Computed values

HSE gives Cu4ZrS4 [I-42m] a formation energy of -0.75 eV per atom.
r²SCAN predicts that Sr2Ag2ZrS5 [C2/m] has a cell volume per atom of 22.5 Å³/atom.
BEEF-vdW gives Ta2Cu [Fmmm] a cell volume per atom of 16.4 Å³/atom.
r²SCAN predicts that PoSe3 [Im-3m] has a lattice constant a of 5.920 Å, a density ρ of 7.137 g/cm^3, a mean NN distance of 2.960 Å and a minimum interatomic distance of 2.960 Å.
HSE predicts that Co2Ni2Ge3Si5 [Cm] has a D(E) averaged from about 0.4 eV below to about 0.4 eV above EF of 0.169 states/eV per atom.
OFR2 predicts that NbW3 [Immm] has a D(E) averaged from about 0.4 eV below to about 0.4 eV above EF of 0.412 states/eV per atom.
HSE predicts that the Ba2Zn2O2SeTe (11-20) surface [P3m1] (film thickness 4.2 Å) has a calculated minimum vertical band gap of 3.439 eV.
HSE12 gives the Fe3Al2B2 (100) surface [Cmmm] (film thickness 5.8 Å) a D(E) averaged from about 0.2 eV below to about 0.2 eV above EF of 0.209 states/eV per atom, a DOS spin polarization near EF of 8.38 % and a largest local magnetic moment (spin contribution) of 2.867 μ_B.
HSE predicts that a neutral Ba vacancy (site 2 of 2) in BaBr2 [P31m] (27-atom cell, Br-rich) (remark: doubtful: it includes the strain energy of another functional's geometry) has an E_form of 2.32 eV.
r²SCAN+D3(BJ) predicts that the O_N defect (next to 5 Al and 1 Ga) in GaAl2N3 [P4/nmm] (1/24 substitution) (remark: doubtful) has a total spin moment ms of the cell of 0.125 μ_B and a largest local magnetic moment (spin contribution) of 0.018 μ_B.
GGA-PBEsol predicts that the CaPt2GaSi (100) surface [P4/nmm] (film thickness 8.3 Å) has a work function Φ of 3.98 eV.
HSE predicts that the ZrNiGe (100) surface [P4/nmm] (film thickness 13.3 Å) has a D(E) averaged from about 0.2 eV below to about 0.2 eV above EF of 0.507 states/eV per atom.